Simulation summary

compound, space group, case, functional, remark, result
CsFeMo2O8, P-3, "neutral Cu interstitial, 36-atom cell, from the pure elements", PBEsol, not the ground state, E_form 0.7 eV
Sr2Cu(1 0 1) surface, "I4/mcm, #140", 10.3 Å film, N12, doubtful: it includes the strain energy of another functional's geometry, E_surf 0.5 J m-2
BaFe2H6, "P6/mmm, #191", -, HSE06, -, calculated band gap Eg 0.0 eV
Ta2MoCN2, Pm, -, EV93, -, average DOS within approximately ±0.4 eV of the Fermi level 0.199 states/eV per atom
Pd6Au4MgAl, "Amm2, #38", -, PET-OMat-S (machine-learned potential), -, volume per atom 16 A^3/atom
FeCoNi3(11-20) surface, "R3m, #160", 6.1 Å film, r2SCAN, -, E_surf 2.4 J m-2
PtTeSe4, "P-1, #2", "isolated sheet, 2 layers", TM, -, EA 4.7 eV
CeCu2Si2(1 0 0) surface, "I4/mmm, #139", 8.1 Å film, LDA, -, average DOS within approximately ±0.2 eV of the Fermi level 2.728 states/eV per atom